DFT results

We ran HSE06 hybrid DFT on lithium replacing gallium neighboring an oxygen-site vacancy in β-gallia [C2/m] (charge +2, spin 1, on the Ga site with 4 O at a mean 1.84 Å and the O site with 3 Ga at a mean 1.91 Å, about Cs symmetry, nucleus: O with 3 Ga at 1.86 to 2.02 Å, 2.5 Å from the atom with the most spin, mean of 2 alike) and found that its spin-up minus spin-down p occupation in the atom's PAW sphere is 0.138 electrons. When the gas-phase abstraction Ru(EtCp)2 + F → Ru(cyclo[C(CH2CH2)CHCHCHCH])(EtCp) + HF is calculated with collision theory for hard spheres 5 Å across (remark: not checked against measurements; no saddle was found, and the real rate may be far lower), the upper bound on log10 k_HPL at 100 °C (k in cm³/molecule/s) is -9.3, the upper bound on log10 k_HPL at 200 °C (k in cm³/molecule/s) is -9.2, the upper bound on log10 k_HPL at 300 °C (k in cm³/molecule/s) is -9.2 and the upper bound on log10 k_HPL at 400 °C (k in cm³/molecule/s) is -9.2.